Simulation summary

crystal, space group, method, remark, net moment [μB/atom], measured
rhombohedral SnMo6Se8, #148, r2SCAN, -, 0.00, -
tetragonal TbMnO4, #141, r2SCAN+U, 4f moments left out, 0.00, -
LaIn3S6, P21/m, r2SCAN, -, 0.00, -
CaAgBi, P63mc, r2SCAN+rVV10, -, 0.00, -
cubic Ca3Al2Ge3O12, #230, r2SCAN, -, 0.00, -
SrPrMgRuO6, Pc, r2SCAN+rVV10, 4f moments left out, 0.00, -
hexagonal TiNiGa, #189, r2SCAN, the magnetic order is undecided, 0.12, -
rhombohedral Cs2Ba(SeO3)2, #166, r2SCAN, -, 0.00, -
cubic MnGa3, #221, r2SCAN, -, 0.95, -
hexagonal Ca3SbBO3, #194, r2SCAN, -, 0.00, -
TiGa6, I4/mmm, r2SCAN, -, 0.00, -
rhombohedral La2MgNiO6, #148, HSE06, -, 0.00, -
monoclinic KLiBeO2, #15, r2SCAN, -, 0.00, -
rhombohedral GeAs2Te4, #166, r2SCAN+rVV10, -, 0.00, -
triclinic BaSrEuBiO6, #2, r2SCAN, -, 0.60, -
trigonal Mn3Nb6O11, #164, r2SCAN+U, the magnetic order is undecided, 0.00, -
trirutile nickel tantalate, -, HSE06, -, 0.00, -
trigonal Fe4AlGe, #156, r2SCAN, -, 0.97, -
tetragonal potassium chromium trifluoride, #140, r2SCAN+U, -, 0.00, -
orthorhombic Hg2ZnS3, #36, r2SCAN, -, 0.00, -
monoclinic MnTaOF5·4H2O, #4, r2SCAN+U+rVV10, the magnetic order is undecided, 0.25, -
sarcopside-type nickel phosphate, -, r2SCAN+U+rVV10, -, 0.00, -
monoclinic cesium tin chloride, -, r2SCAN+rVV10, -, 0.00, -
Ba2O(OH)2, C2/m, r2SCAN, -, 0.00, -
triclinic Li4Ni3Sn5O16, #1, r2SCAN+U, the magnetic order is undecided, 0.14, -
hexagonal Co5Ni, #189, r2SCAN, -, 1.58, -
trigonal ZnPtSeO6, #163, r2SCAN+rVV10, -, 0.00, -
L12 ZrIr3, #221, r2SCAN, -, 0.00, -
tetragonal dicobalt boride, #140, r2SCAN, -, 0.89, "saturation moment per atom 0.507 μB (Al2Cu type, bulk magnetic measurements)"
tetragonal Ti3WC4, #139, r2SCAN, -, 0.00, -
Sc4SbTe3, I4/mmm, r2SCAN, -, 0.00, -
monoclinic Cd2Sn2As3N, #5, r2SCAN, -, 0.00, -